DFT results

We ran r2SCAN+rVV10 on trigonal SiO2(10-10) covered by hexagonal GaN(10-10) and found that its minimum interfacial distance is 1.79 Å.